DFT results

formula & symmetry & theory & strong-absorption edge at α = 10 × 10⁴ cm⁻¹ [eV] & reflectivity at 589 nm [%] & 589 nm refractive index & k (589 nm) & 193 nm refractive index & k (193 nm) \\
\hline
HgMoO4 & P2/c & HSE06 & 3.668 & 18.95 & 2.542 & 0.000 & 1.870 & 1.591 \\